Computed values

AuZr2 (I4/mmm), on the lattice of CuZr2 by PET-OMAD-S (machine-learned potential) => lowest ω_opt(Γ) (< 0 if imaginary) 119.9 cm-1
hexagonal WMoNi₆ (P6̄m2) by AM05 => electronic DOS in a window of about ±0.2 eV centered on the Fermi energy 0.906 states/eV per atom